Computed values

CoPtCu3Al3 (space group P4mm)
functional: GGA-PBEsol
incompressibility: 166 GPa

Hf5Pb (space group Cmmm)
functional: HSEsol
volume: 22.0 A^3/atom